First-principles data

r2SCAN meta-GGA gives Mn on Cu's site at the intrinsic stacking fault on (111) in Cu (space group Fm-3m) (remark: this method missed its lab check) a Δγ per 1% of sites (dilute random solution estimate) of -1.2 mJ/m².

r2SCAN meta-GGA predicts that Re substituting for Ir at the (111) coherent twin boundary in cubic Ir (space group Fm3̄m) (remark: this method missed its lab check; the reference site may not be converged) has a Δγ per 1% of sites (dilute random solution estimate) of -7.3 mJ/m².

r2SCAN meta-GGA predicts that V on Ru's site at the coherent twin boundary on (111) in Ru (space group Fm-3m) (remark: this method missed its lab check; the reference site may not be converged) has a Δγ per 1% of sites (dilute random solution estimate) of -8.8 mJ/m².

r2SCAN meta-GGA gives Hf_Pt at the (111) intrinsic stacking fault in cubic Pt (space group Fm3̄m) (remark: this method missed its lab check) a Δγ per 1% of sites (dilute random solution estimate) of -10.7 mJ/m².